Computed values

We ran r²SCAN on the (111) surface of Ba2MgUO6 [Fm-3m] (ending in half a plane of Mg over BaO3) and found that its specific surface energy is 1.06 J/m².
We ran HSE on Nb vacancy in Nb2Pd3Se8 [Pbam] and found that its (+1/0) thermodynamic transition level above the valence band edge is 0.57 eV, its (+1/0) thermodynamic transition level below the conduction band edge is 0.43 eV, its (0/−1) thermodynamic transition level above the valence band edge is 0.75 eV and its (0/−1) thermodynamic transition level below the conduction band edge is 0.25 eV.
We ran r²SCAN on the (118) surface of Sr2Cr3As2O2 [I4/mmm] (ending in half a plane of Cr over Sr) and found that its workfunction is 3.21 eV.
When a Be vacancy in Be2Ge2AsP3 [C2, #5] is calculated with r2SCAN with HSE06 band edges, the (−1/−2) thermodynamic transition level above the valence band edge is 0.67 eV and the (−1/−2) thermodynamic transition level below the conduction band edge is 0.82 eV.
We ran r²SCAN on Sc8C2N3 [C2/m, #12] and found that its E_form is -1.26 eV/atom.
We ran r2SCAN with HSE06 band edges on the H interstitial in dolomite-type MgSnB2O6 and found that its (+1/−1) thermodynamic transition level above the valence band edge is 4.47 eV and its (+1/−1) thermodynamic transition level below the conduction band edge is 1.37 eV.
We ran r²SCAN on a dilute Al solute in Ti3Se4 [C2/m] (remark: it replaces Ti; with a chemical potential of -1.29 eV for the replaced atom) and found that its enthalpy of dissolution of the solute from its elemental form is 0.00 eV.
When a (20-1)-oriented GaIn2BiS6 surface [P21/m, #11] (top layer S, then BiS) is calculated with r2SCAN+rVV10, the occupied surface-state level above the bulk VBM is 0.54 eV, the onset of empty surface states below the bulk CB edge is 0.44 eV and the isotropic surface stress f (tensile positive) is 0.2 N/m.
When a (001)-oriented FeLa3O7 surface [Cmcm, #63] (top layer a half-occupied layer of LaFe, then 2 O) is calculated with r²SCAN, the Fe magnetic moment (topmost sites, within atomic spheres) is 2.03 Bohr magnetons.
When a statistically disordered mixed crystal of ZnxMg1−xV2O4 (x = 0.125) [I41/a, #88] is calculated with r2SCAN+U, the E_form is -2.65 eV/atom.
When AlGa7O12 [P-1, #2] is calculated with r²SCAN, the closest Ga–O contact distance is 1.83 Å and the closest Al–O contact distance is 1.87 Å.
When Se vacancy in Mg2ZnSeS2 [Cmc21] is calculated with r2SCAN with HSE06 band edges, the number of singly occupied orbitals in the +2 charge state is 0.00, the number of singly occupied orbitals in the 0 charge state is 0.00, the number of singly occupied orbitals in the -1 charge state is 1 and the number of singly occupied orbitals in the -2 charge state is 0.00.
When interstitial Hf in cubic Hf3N4 [I-43d] is calculated with HSE, the (+4/+2) thermodynamic transition level above the valence band edge is 0.88 eV, the (+4/+2) thermodynamic transition level below the conduction band edge is 1.07 eV, the (+2/+1) thermodynamic transition level above the valence band edge is 1.87 eV and the (+2/+1) thermodynamic transition level below the conduction band edge is 0.08 eV.
When substitutional F on the O site in SnI4O12 [P-1, #2] (on the 2i (0.27, 0.14, 0.55) site) is calculated with r2SCAN+rVV10 with HSE06 band edges, the zero-phonon line (ZPL) for hole capture at q = -1 is 2.22 eV, the relaxation energy for hole capture in charge state -1 is 0.77 eV, the average phonon energy for hole capture in charge state -1 is 51 meV, the crossing-point barrier for nonradiative multiphonon hole capture by the center in charge state -1 is 0.67 eV, the luminescence band maximum for radiative capture of a hole by the defect with charge -1 is 1.44 eV and the emission FWHM at room temperature for hole capture in charge state -1 is 0.54 eV.
When a (001)-oriented triclinic NbBiO4 surface (top layer O, then Bi, from the bulk band edges) is calculated with HSE, the ionization energy is 7.39 eV.
We ran PBE0 on the F–vacancy complex (F_O–V_Hf) in zircon-type HfSiO4 (remark: the host may rearrange around F_O–v_Hf(+1)) and found that its complex binding energy (positive if bound) for F_O (q = +1) + V_Hf (q = 0) ⇌ (F_O–V_Hf) (q = +1) is 1.36 eV.